Calculated properties

Task: estimate the DFT-PBEsol result for Al4AuCaGe2 (R-3m, #166).
Answer: lowest optical phonon at the zone centre (negative if imaginary) 64.64 cm⁻¹

Q: What does Hartree-Fock give for CSbO3 (R-3m, #166)?
A: The calculated band gap is 8.51 eV.

Task: estimate the DFT-PBEsol result for AgAu3Sc2 (P4mm, #99).
Answer: lattice constant a 3.509 Å, lattice constant c 8.707 Å, density 12.21 g/cm³ and mean distance to the nearest neighbour 2.841 Å

Q: What does DFT-PBEsol give for InAu3Sc4 (R-3m, #166) (4.5 GPa)?
A: The density of states within about 0.2 eV of the Fermi level is 0.798 states/eV per atom.

Task: estimate the DFT-r2SCAN result for HgCdSSe (R3m).
Answer: calculated band gap 0.19 eV

Task: estimate the AM05 result for CuSrP (F-43m, #216).
Answer: calculated band gap 0.28 eV

Q: What does MACE-MPA-0 (machine-learned potential) give for Cu2LiKSe2 (C2/m, #12)?
A: The highest zone-centre vibration of the computed cell is 290.9 cm⁻¹.

Task: estimate the DFT-PBEsol result for Al3Co2Mg (P4/mmm, #123).
Answer: formation energy -0.37 eV/atom